Calculated properties

Within HSE06 on r2SCAN geometries, an O atom (bonded to 2 In, 1 Ga and 1 Zn; 2.32 Å from the defect) at an O vacancy (charge +2; the missing O was bonded to 1 In, 1 Ga and 2 Zn; nearest metals Ga at 1.9 Å, In at 2.1 Å, Zn at 2.5 Å, Zn at 2.5 Å and In at 3.7 Å) in a-InGaZnO4 cooled at a rate of 3 × 10¹² K/s (remark: such values missed their lab check; a learned potential made the glass; the sign means little, as η is near 1) is found to have a quadrupole coupling C_Q of ¹⁷O of 3.16 MHz.